First-principles data

Crystal & Case & Theory & Remark & Segregation energy relative to a substitutional site in bulk Ir (negative = favorable segregation) [eV] \\
\hline
Ge segregated at the Σ5 (210)[001] symmetric tilt grain boundary in fcc Ir & most open Ir substitutional site, solute coverage 1/0.83 nm⁻² & r2SCAN meta-GGA & this method missed its lab check & -0.26 \\